Calculated properties

Within PBEsol, RbScC₂S₄O₂ (P1̄, No. 2) (remark: doubtful: the cell and its end members may not have kept one structure) is found to have an energy of mixing from RbScC2O6 and RbScC2S6 in the R-3 structure of 10.86 meV/atom.